First-principles data

r²SCAN gives Ta6BeSn2 (P-62m) a density of 13.71 g/cm³, an energy above competing phases of 13 meV/atom, a cohesive energy of 6.50 eV/atom and a states at Fermi level of 0.29 per eV per atom.

HSE gives LaCd2SbO6 (R3) a net magnetic moment of 0.00 μB/atom.

r²SCAN predicts that triclinic RbReO2Cl4 (P1, No. 1) has a formation energy of -1.42 eV/atom.

r²SCAN predicts that orthorhombic HfPdAu2 intermetallic (Pmn21, No. 31) has a volume of 17.1 Å³/atom.

HSE predicts that orthorhombic Cu2MgGeTe4 (Pmn21, No. 31) has a calculated least direct gap of 1.10 eV.

r²SCAN+rVV10 gives orthorhombic Au3InSb2 (gold indium antimonide) (Cmcm, No. 63) a net magnetic moment of 0.00 μB/atom.

r²SCAN predicts that orthorhombic ordered K0.7Na0.3Cl (Cmmm, No. 65) has a volume of 28.9 Å³/atom.

r²SCAN gives tetragonal GdY(PO4)2 (I-4m2, No. 119) a formation energy of -3.27 eV/atom.

GGA-PBEsol gives monoclinic CaTaO3(OH) (P21, No. 4) a calculated least direct gap of 3.01 eV and a calculated band gap with spin-orbit coupling of 2.99 eV.

r²SCAN predicts that cubic LiMg2Pt intermetallic (Fm-3m, No. 225) has a share of sunlight that a flat surface absorbs of 24 %, a plasmonic quality −ε1/ε2 at 633 nm of 1.90, a reflectance at 633 nm of 79 %, a transmittance of daylight through a film 10 nm thick of 42 %, a contrast of the reflectance between polarisations at 633 nm of 0 points and a mean ε2 of the transitions between bands from 800 to 2500 nm of 27.8.

r²SCAN+D4 predicts that AlGeTe3 (P-31m) has a density of 5.32 g/cm³ and an energy above competing phases of -1 meV/atom.

r²SCAN gives tetragonal LiCoP (lithium cobalt phosphide) (P4/nmm, No. 129) a density of 4.10 g/cm³, an energy above competing phases of 19 meV/atom, a cohesive energy of 3.88 eV/atom and a states at Fermi level of 0.39 per eV per atom.